According to r2SCAN+rVV10, a free-standing (111) film of 5 cation layers cut from polar orthorhombic (Pca21) Hf0.5Zr0.5O2 (polar axis c, Hf and Zr in alternate planes, with 1 HF taken up on each face per 45 Å² cell) (remark: not checked against measurements; sensitive to the arrangement of H) has a vacuum level offset ΔE_vac (positive polar face minus negative polar face) of -1.50 eV and a Δ(E_vac − E_VBM) relative to the bare film (bulk VBM, mean of the two faces) of 0.57 eV.
According to HSE06 on r2SCAN+rVV10 geometries, a free-standing (001) film of 3 cation layers cut from polar orthorhombic (Pca21) HfO2 (polar axis c, bare) (remark: not checked against measurements; it may have no barrier to the lower form; only metastable) has a vacuum level offset ΔE_vac (positive polar face minus negative polar face) of -2.80 eV.
According to LDA on r2SCAN+rVV10 geometries, a substrate-free ZrO2 film with a thickness of 4 cation layers, cut parallel to the (111) plane of the polar Pca21 crystal (polarization along c, 1 OH⁻ adsorbed on the positive surface and 1 H⁺ on the negative surface per 46 Å² cell) (remark: not checked against measurements; sensitive to the arrangement of H) has a vacuum level offset ΔE_vac (positive polar face minus negative polar face) of 0.32 eV.